Calculated properties

Calculations on the reaction IrH(CO)3* → Ir(CO)3* + H* on Al/Ir-terminated IrAl(110) with RPBE//rev-vdW-DF2 yield an E$_{TS}$ − E$_{IS}$, with the adsorbed reactant as initial state of 0.03 eV.